DFT results

cubic NbCo2Cu [Fm-3m]
functional: PBEsol
bulk modulus: 233 GPa

Zr2PtGe2 [C2/m]
functional: PBEsol
bulk modulus: 159 GPa

tetragonal CaMgP [I4/mmm]
functional: LDA
bulk modulus: 64 GPa

orthorhombic ScZrGe4 [Amm2]
functional: PET-MAD-S 1.6 (machine-learned potential)
bulk modulus: 92 GPa

tetragonal Ni6SnTeSe [I4mm]
functional: PBEsol
bulk modulus: 138 GPa

monoclinic AgGaP2S6 [C2]
functional: PET-OMat-S+D3(BJ) (machine-learned potential)
bulk modulus: 31 GPa

cubic Ba2AuCu [Fm-3m]
functional: PBEsol
bulk modulus: 35 GPa

cubic FrTlCl3 [Fm-3m]
functional: PBEsol
bulk modulus: 20 GPa

trigonal MgCdZn2Te4 [P3m1]
functional: PBEsol
bulk modulus: 43 GPa

monoclinic Ca2ZrSnPN3 [Pm]
functional: MACE-MPA-0 (machine-learned potential)
bulk modulus: 92 GPa

monoclinic Ga2Al3As5 [Cm]
functional: PET-OMAD-S (machine-learned potential)
bulk modulus: 66 GPa

tetragonal MnFe2Co3 [P4/mmm]
functional: MACE-MPA-0 (machine-learned potential)
bulk modulus: 203 GPa